DFT results

Calculations on MnPdLaGe2 (I-4m2) (parallel magnetic moments) with r²SCAN yield a V/N of 19.5 Å3/atom.
With PET-OMat-S (machine-learned potential), we obtain for RhCr (Pmma) a V/N of 12.8 Å3/atom.
With HSE, we obtain for Ca2HfTiO6 (I4/m) (+1.6% uniaxial strain along [100]) a theoretical smallest direct gap of 4.538 eV, a strain energy Es of 1.987 meV atom⁻¹ and a stress along the uniaxial loading direction (positive for tension) of 3.578 GPa.
With BLYP, we obtain for WMoP2As2 (Cm) (+2.25% biaxial strain in the (010) plane, other dimensions held) a density of states within about 0.2 eV of the Fermi energy of 0.181 states/eV per atom.
Calculations on YbLaSe2S (Cmc2_1) (ε_[010] = +0.75%, uniaxial) with GGA-PBEsol yield a V/N of 25.0 Å3/atom.
With r²SCAN, we obtain for Cu7Ni5 (Cmmm) (remark: doubtful) a minimum optical phonon frequency ω_min at the Γ point (imaginary modes negative) of 93.97 1/cm.
With SevenNet-l3i5 (machine-learned potential), we obtain for MnNb2Zr (P4/mmm) (under uniaxial strain of +4.5% in the [110] direction, other dimensions fixed) a strain energy Es of 18.68 meV atom⁻¹ and a stress along the uniaxial loading direction (positive for tension) of 7.252 GPa.
With SCC-DFTB+LJ (tight binding), we obtain for C18H12N4 (P-1) (external pressure of 1 GPa) (remark: doubtful) a CBM effective mass of 4.01 mₑ.
With GGA-PBEsol, we obtain for AlCd3Ni4 (I4/mmm) (same cell size and shape as Pd4Cd3Al) (remark: doubtful) a bulk modulus B0 of 61 GPa.
Calculations on BaZnO2 (P3121) (-1% uniaxial strain along [0001]) with r2SCANh yield a theoretical energy gap of 3.73 eV.
Calculations on Mo4W2Nb (I4mm) with WC yield a density of states within about 0.2 eV of the Fermi energy of 0.470 states/eV per atom.
Calculations on Mo3SSe5 (Cm) (-0.75% equibiaxial strain in (001)) with GFN1-xTB (tight binding) yield a theoretical smallest direct gap of 1.531 eV.
With rev-vdW-DF2, we obtain for MnRuBr6 (C2/m) (-2.4% biaxial strain in the (010) plane) a density of states within about 0.2 eV of the Fermi energy of 0.767 states/eV per atom, a spin polarization ratio near the Fermi energy of -13.68 %, a maximum spin magnetic moment on a single atom of 3.821 μ_B, a strain energy Es of 6.526 meV atom⁻¹ and a direction-averaged in-plane stress σip (positive for tension) of -1.703 GPa.
With DFT-LDA, we obtain for Ti6In2N (P4/mmm) (remark: doubtful: it includes the strain energy of another functional's geometry) a formation enthalpy of -0.72 eV per atom.
With PET-OMat-S (machine-learned potential), we obtain for antifluorite potassium hexachlorostannate(IV) ((001) in-plane biaxial strain of +2%, no out-of-plane cell relaxation) a strain energy Es of 1.840 meV atom⁻¹ and a direction-averaged in-plane stress σip (positive for tension) of 0.461 GPa.
With vdW-DF-cx, we obtain for Zn2CdMgO4 (Cmmm) a theoretical smallest direct gap of 1.003 eV.